[r2SCAN+rVV10 with dielectric-dependent hybrid r2SCAN band edges] tetragonal MgSiAs2 (110) deposited on tetragonal CdGeAs2 (110) (remark: this method missed its lab check): valence band offset ΔEv (positive if lower in CdGeAs2) = -0.70 eV, conduction band offset ΔEc (positive if lower in CdGeAs2) = 0.81 eV